Computed values

With PET-OMAD-S (machine-learned potential), we obtain for a neutral interstitial C atom (C_i) in VW in Fd-3m, #227 (V-rich case, periodic cell with 32 atoms) a formation energy E_f of 0.34 eV.
With vdW-DF-C09, we obtain for P substituting for O (2-fold site) in α-V2O5 in Pmmn (1 in 20) (remark: doubtful: it includes the strain energy of another functional's geometry) an energy of substitution of 5.78 eV.
Calculations on Pt8Cu3Ag in P-4m2, #115 with r²SCAN (remark: doubtful) yield an electronic DOS in a window of about ±0.4 eV centered on the Fermi energy of 0.369 states/eV per atom.
With r²SCAN, we obtain for Hf4IrAuSi4 in P4/m, #83 a ΔH_f of -0.84 eV atom⁻¹.
With r²SCAN, we obtain for a Nb substitutional on Ti (Nb_Ti) (site 2 of 2) in Ti2MoAl5 in P4/mmm, #123 (sublattice concentration 1/8) a lattice parameter along the a axis of 3.874 Å, a c-axis length of 8.243 Å, an average distance from the dopant site to its 12 nearest neighbors of 2.810 Å and a relative change in volume per atom of 0.279 %.
Calculations on beta-CsBiS2 with r²SCAN yield a volume of 34.7 Å^3/atom.
Calculations on an In3AsS3(010) slab in Cm, #8 (10.1 Å thick) with PBEsol yield a γ_surf of 0.42 J/m2.
Calculations on a Mn2Sn3O8(100) slab in C2/m, #12 (10.0 Å thick) with HSE06 yield a net spin moment of 0.77 μB per atom.
With HSE06, we obtain for an Al substitutional on Sn (Al_Sn) in Nb5Sn in C2/m, #12 (sublattice concentration 1/4) an energy of substitution of 0.10 eV.
Calculations on WMo2O6 in P42/mnm, #136 with PBEsol yield an electronic DOS in a window of about ±0.4 eV centered on the Fermi energy of 0.354 states/eV per atom.
With r²SCAN, we obtain for Sr2Rh3AgSb4 in P-4m2 a lattice parameter along the a axis of 4.645 Å and a c-axis length of 10.62 Å.
With PBEsol, we obtain for a MgCd2ZnS4(11-20) slab in R3m, #160 (4.0 Å thick) an ionization potential of 6.06 eV.
Calculations on a N substitutional on O (N_O) (site 2 of 3) in CaMg3O4 in Pmmm, #47 (sublattice concentration 1/16) with HSEsol yield a computed largest gap near E_F of 2.809 eV, a computed energy gap between occupied and unoccupied states of 2.268 eV, a cell spin magnetic moment of 1 Bohr magnetons and a maximum local spin moment of 0.701 Bohr magnetons.
Calculations on a Ti3Co2Au3(10-10) slab in P-62m, #189 (5.9 Å thick) with PBEsol yield a γ_surf of 2.53 J/m2.
With r²SCAN, we obtain for a neutral N vacancy defect (Vac_N) in Ni6In2N in Fm-3m, #225 (supercell size: 36 atoms) (remark: doubtful: the average over energy may be far from the value at the Fermi level itself, and can even change the other way) an electronic DOS in a window of about ±0.4 eV centered on the Fermi energy of 0.594 states/eV per atom.
Calculations on Sr2Bi2O2Te3 in C2/m, #12 with HSE06 (remark: doubtful) yield a hole effective mass (harmonic mean over directions) of 0.260 mₑ.
With HLE17, we obtain for the (110) surface of Nb3MoRu2 in P4/mmm (4.5 Å film) (remark: doubtful) an electronic DOS in a window of about ±0.2 eV centered on the Fermi energy of 0.949 states/eV per atom.
With HSE06, we obtain for KRb5Br6 in Cm a bulk modulus of 13 GPa.
With r²SCAN+rVV10, we obtain for Ru2SnPb3 in Fmm2 a ΔH_f of 0.13 eV atom⁻¹.
With PBEsol, we obtain for a Fe2Ni(001) slab in Cmcm, #63 (6.8 Å thick) a net spin moment of 2.03 μB per atom.
With PET-OMat-S (machine-learned potential), we obtain for Sc3Ru2IrAl3 in P-62m, #189 a bulk modulus of 127 GPa.
With HSE06+D3(BJ), we obtain for Ti2Sn3S6Se4 in P-1, #2 an electronic DOS in a window of about ±0.4 eV centered on the Fermi energy of 0.052 states/eV per atom.
Calculations on Br substituting for S (site 4 of 4) in Ta2CuS4 in P3m1 (1 in 16) with PET-MAD-S 1.6 (machine-learned potential) (remark: doubtful: it includes the strain energy of another functional's geometry) yield an energy of substitution of 1.39 eV.
With HSE06, we obtain for the (100) surface of MgPt2In in I4/mmm (6.2 Å film) an electronic DOS in a window of about ±0.2 eV centered on the Fermi energy of 0.363 states/eV per atom.